DFT results

## adsorbed manganese cluster of 4 atoms on clean InP(110), most stable isomer not lying flat on the surface
r2SCAN+rVV10 results
remark: an atom lies within the surface; its magnetic state differs between methods
shortest Mn-Mn distance in the cluster: 2.79 Å
nearest-neighbour distance to surface P: 2.38 Å
cluster net charge from Bader analysis: 3.28 e
Σm_Hirshfeld over the cluster atoms (spin only): 8.6 Bohr magnetons
adhesion energy of the cluster to the support, without cluster relaxation energy (positive = attractive): 9.62 eV

## 6-atom Mn nanocluster on adsorbate-free beta-Si<sub>3</sub>N<sub>4</sub>(0001), most stable isomer not lying flat on the surface
r2SCAN+rVV10 results
remark: an atom lies within the surface; the surface is metastable, as it has a lower form
shortest Mn-Mn distance in the cluster: 2.60 Å
nearest-neighbour distance to surface N: 1.97 Å
cluster net charge from Bader analysis: 4.19 e
Σm_Hirshfeld over the cluster atoms (spin only): 0.1 Bohr magnetons
adhesion energy of the cluster to the support, without cluster relaxation energy (positive = attractive): 15.86 eV